Calculated properties

Q: What does transition-state theory on rev-vdW-DF2//r2SCAN+rVV10 give for MoCl5 adsorbed on a full inhibitor layer of (dimethylamino)trimethylsilane (bound by SiMe3(NMe2) → SiC5H14N* + ½ H2; 2.2 per nm²) on clean (10-10) surface of ruthenium (in-plane cell area 0.92 nm²) (remark: not checked against measurements; its electronic state is in doubt; r2SCAN+rVV10's magnetism here may be an artefact; with estimated vibrations)?
A: The E_a(molecular desorption, 400 °C) in the Arrhenius rate law is 5.08 eV, the log10[k_des,mol (s⁻¹)] at 250 °C is -29.9, the log10[k_des,mol (s⁻¹)] at 400 °C is -18.9 and the log10[k_des,mol (s⁻¹)] at 550 °C is -12.0.

Q: What does transition-state theory on optB88-vdW//r2SCAN+rVV10 give for the reaction HfCp(NMe2)3 → Hf(C5H5)(NMe2)2* + NMe2* (HfCp(NMe2)3 = (cyclopentadienyl)tris(dimethylamido)hafnium) at a full inhibitor layer of thiophene (bound by thiophene → C4H3S* + ½ H2; 4.7 per nm²), less one molecule per cell, on clean (111) surface of copper (1.48 nm² supercell, gas pressure 10 Pa) (remark: not checked against measurements; a surface atom is drawn up, over an unknown barrier; an unconfirmed saddle; the inhibitors move aside, over an unknown barrier; with estimated vibrations)?
A: The log10 of the surface reaction rate constant relative to the adsorbed state, k in s⁻¹, T = 250 °C is -8.8.

Task: estimate the HSE06-D3(BJ)//r2SCAN+rVV10 result for the reaction O-H* + HfCl4 → O-HfCl3* + HCl at a full inhibitor layer of 1,2,4-triazole (bound by triazole + OH* → C2H2N3* + H2O; 4.2 per nm²) on a-HfO2 with a surface OH coverage of 6.7 per nm² (in-plane cell area 1.19 nm²) (remark: not checked against measurements; one patch of a glass that a learned potential made).
Answer: overall reaction energy, separated reactants to separated products 0.90 eV

Q: What does rev-vdW-DF2//r2SCAN+rVV10 give for (cyclopentadienyl)tris(dimethylamido)hafnium adsorbed on (101)-oriented α-cristobalite SiO2 with surface Si–H species at an areal density of 4.9 nm⁻² (in-plane cell area 1.63 nm²) (remark: not checked against measurements)?
A: The energy change on adsorption of the intact molecule (negative if bound) is -0.56 eV.

Q: What does optB88-vdW//r2SCAN+rVV10 give for dicarbonyl(cyclopentadienyl)(ethyl)ruthenium adsorbed on a full inhibitor layer of bis(dimethylamino)dimethylsilane (bound by SiMe2(NMe2)2 → SiC4H12N* + C2H6N*; 1.1 per nm²), less one molecule per cell, on bare (100) face of TiN (in-plane cell area 1.78 nm²) (remark: not checked against measurements)?
A: The energy change on adsorption of the intact molecule (negative if bound) is -1.08 eV.

Task: estimate the r2SCAN+rVV10 result for the reaction Ru(acac)(CO)2* + H2 → RuH(CO)2* + Hacac on amorphous MoO3 with 4.1 OH per nm² (a model of molybdenum's native oxide), carrying the product of O-H* + Ru(acac)2(CO)2 → O-Ru(acac)(CO)2* + Hacac (in-plane cell area 1.46 nm²) (remark: one patch of a glass that a learned potential made; the precursor's own reaction is doubtful).
Answer: QTAIM charge of the reacting Ru atom at the transition state 1.43 e

Task: estimate the r2SCAN+rVV10 result for the reaction C5H14NSi* + H2 → SiMe3(NMe2) + H* at a full inhibitor layer of (dimethylamino)trimethylsilane (bound by SiMe3(NMe2) → SiC5H14N* + ½ H2; 2.0 per nm²) on clean (110) surface of tungsten (in-plane cell area 1.48 nm²) (remark: this method missed its lab check on layers' densities and losses; the saddle may be that of another motion).
Answer: activation barrier from the adsorbed state 0.28 eV, TS energy relative to separated reactants 0.24 eV and highest barrier measured from an on-path minimum 1.50 eV

Q: What does ωB97M-V//r2SCAN+rVV10 give for the reaction O-H* + Ru(tmm)(CO)3 → O-Ru(CO)3(tmm·H)* (Ru(tmm)(CO)3 = tricarbonyl(trimethylenemethane)ruthenium) on silicon (100)-(2×1) surface in which every dimer carries one OH group and one hydrogen atom (OH always on the same side of the row) (in-plane cell area 1.18 nm²) (remark: not checked against measurements)?
A: The reaction energy from the separated reactants to the adsorbed products is -0.62 eV.

Task: estimate the r2SCAN+rVV10 result for the reaction Ru(EtCp)2 → C14H17Ru* + H* (by C-H scission; Ru(EtCp)2 = bis(ethylcyclopentadienyl)ruthenium) at a full inhibitor layer of butanethiol (bound by BuSH + OH* → C4H9S* + H2O; 3.8 per nm²), less one molecule per cell, on amorphous-like RuO2 layer on Ru(0001) with 3.8 surface OH per nm² (modelling Ru's native oxide) (in-plane cell area 1.57 nm²) (remark: an unconfirmed saddle; its electronic state is in doubt; one patch of a glass that a learned potential made; the reference layer relaxed to a lower form).
Answer: QTAIM charge of the reacting Ru atom at the transition state 1.55 e, QTAIM charge of the reacting O atom at the transition state -1.04 e, QTAIM charge of the reacting C atom at the transition state -0.36 e and QTAIM charge of the reacting H atom at the transition state 0.52 e

Q: What does transition-state theory on rev-vdW-DF2//r2SCAN+rVV10 give for tetrakis(dimethylamido)hafnium adsorbed on a full inhibitor layer of (dimethylamino)trimethylsilane (bound by SiMe3(NMe2) + H* → SiC3H9* + C2H7N; 2.3 per nm²), less one molecule per cell, on hydroxylated rutile SnO2(110), with 4.7 terminal OH and 4.7 bridging OH per nm² (1.29 nm² cell) (remark: not checked against measurements; sensitive to the slab's thickness; with estimated vibrations)?
A: The E_a(molecular desorption, 250 °C) in the Arrhenius rate law is 0.89 eV, the log10[k_des,mol (s⁻¹)] at 150 °C is 8.5, the log10[k_des,mol (s⁻¹)] at 250 °C is 10.6 and the log10[k_des,mol (s⁻¹)] at 350 °C is 11.9.

Q: What does r2SCAN+rVV10 give for the reaction C4H9S* → C4H9* + S* at a full inhibitor layer of butanethiol (bound by BuSH → C4H9S* + ½ H2; 5.9 per nm²) on clean (110) surface of molybdenum (in-plane cell area 1.54 nm²) (remark: this method missed its lab check on layers' densities and losses; the products may lie far above their lowest places)?
A: The reaction energy before product desorption is -0.21 eV.

Q: What does transition-state theory on ωB97M-V//r2SCAN+rVV10 give for the reaction O-H* + ZnEt2 → O-ZnEt* + C2H6 (ZnEt2 = diethylzinc) at a full inhibitor layer of (dimethylamino)trimethylsilane (bound by SiMe3(NMe2) + H* → SiC3H9* + C2H7N; 2.7 per nm²), less one molecule per cell, on amorphous Al2O3 with 7.2 OH per nm² (1.11 nm² cell, gas at 10 Pa) (remark: not checked against measurements; one patch of a glass that a learned potential made; the slab has a lower form; with estimated vibrations)?
A: The Arrhenius parameter E_a for the rate constant from the adsorbed state at 250 °C is 0.59 eV, the log10 of the surface reaction rate constant relative to the adsorbed state, k in s⁻¹, T = 250 °C is 7.5, the log10 k_r (reverse reaction, k_r in s⁻¹) at 250 °C is -6.3, the Arrhenius activation energy for desorption of the gaseous product at 250 °C is 0.35 eV, the log10 of the rate coefficient for desorption of the gaseous product in s⁻¹ at 250 °C is 11.6 and the log10 of the probability of reaction per gas-surface collision at 250 °C is 0.0.

Q: What does rev-vdW-DF2//r2SCAN+rVV10 give for the reaction Mo(cht)(CO)3 → MoC10H8O3* (in which its C bonds to the surface's N; Mo(cht)(CO)3 = tricarbonyl(cycloheptatriene)molybdenum) on bare c-TaN(100) (distorted) (in-plane cell area 1.54 nm²) (remark: r2SCAN+rVV10 missed its lab check on barriers; a structure isn't fully relaxed; its electronic state is in doubt; the adsorbed molecule has a nearly broken bond; the ideal slab's distortion is peculiar to this cell)?
A: The activation barrier from the adsorbed state is 1.60 eV.

Q: What does RPBE//r2SCAN+rVV10 give for the reaction Hf(MeCp)2Me2 → Hf(MeCp)2Me* + Me* (Hf(MeCp)2Me2 = dimethylbis(methylcyclopentadienyl)hafnium) on clean C54-TiSi2(001) (in-plane cell area 1.57 nm²) (remark: r2SCAN+rVV10 missed its lab check on barriers; its electronic state is in doubt; the saddle may be that of another motion; the slab has a lower form)?
A: The TS energy relative to separated reactants is 1.17 eV.

Task: estimate the transition-state theory on optB88-vdW//r2SCAN+rVV10 result for tetrakis(dimethylamido)hafnium adsorbed on a full inhibitor layer of butylphosphonic acid (bound by BuPO3H2 → PC4H10O3* + ½ H2; 4.8 per nm²), less one molecule per cell, on clean (111) surface of platinum (1.67 nm² supercell, gas pressure 10 Pa) (remark: not checked against measurements; the reference layer relaxed to a lower form; with estimated vibrations).
Answer: log10 of the equilibrium fractional coverage of the molecular (non-dissociated) precursor state at 250 °C, ignoring its reactions -4.0

Task: estimate the transition-state theory on ωB97M-V//r2SCAN+rVV10 result for the reaction N-H* + Ru(EtCp)2 → N-Ru(EtCp)* + EtCpH (Ru(EtCp)2 = bis(ethylcyclopentadienyl)ruthenium) at a full inhibitor layer of phenol (bound by phenol → C6H5O* + H*; 1.7 per nm²), less one molecule per cell, on amorphous Si3N4, surface groups: 4.3 NH2/nm² + 4.3 NH/nm² (1.16 nm² supercell, gas pressure 10 Pa) (remark: not checked against measurements; an unconfirmed saddle; its edge-sharing tetrahedra may be unusually reactive; one patch of a glass that a learned potential made; the slab has a lower form; with estimated vibrations).
Answer: base-10 logarithm of the per-site net rate in s⁻¹ at 150 °C, assuming no competing reactions -22.1, base-10 logarithm of the per-site net rate in s⁻¹ at 250 °C, assuming no competing reactions -16.5 and base-10 logarithm of the per-site net rate in s⁻¹ at 350 °C, assuming no competing reactions -13.7